DFT results

## 2H-LiNbS2 [P63/mmc], (11-20) surface, 6.7 Å film
MACE-MPA-0 (machine-learned potential) results
surface energy σ: 1.19 J m-2

## rock-salt indium nitride (0 0 1) [Fm-3m], film thickness 11.6 Å
PET-OMat-S (machine-learned potential) results
surface energy σ: 0.67 J m-2

## FeNi (11-20) [P-6m2], film thickness 4.9 Å
PET-OMat-S (machine-learned potential) results
surface energy σ: 2.39 J m-2

## CoTiZrSi2 (1 0 0) [I-4m2], film thickness 7.5 Å
revPBE results
remark: doubtful: it includes the strain energy of another functional's geometry
surface energy σ: 1.71 J m-2